First-principles data

1. methylated amorphous SiO2 as a model for SiOCH, with 2.8 Si–CH3 nm⁻² and 1.4 OH nm⁻², bis(acetylacetonato)dicarbonylruthenium adsorbed on a full inhibitor layer of (dimethylamino)trimethylsilane (bound by SiMe3(NMe2) + H* → SiC3H9* + C2H7N; 0.7 per nm²), 1.45 nm² periodic slab model: transition-state theory on rev-vdW-DF2//r2SCAN+rVV10 (remark: not checked against measurements; one patch of a glass that a learned potential made; the slab may have a lower form; with estimated vibrations) Arrhenius activation energy for molecular desorption (250 °C) 0.79 eV, log10 of the rate constant for non-dissociative desorption in s⁻¹ at 150 °C 9.3, log10 of the rate constant for non-dissociative desorption in s⁻¹ at 250 °C 11.1, log10 of the rate constant for non-dissociative desorption in s⁻¹ at 350 °C 12.3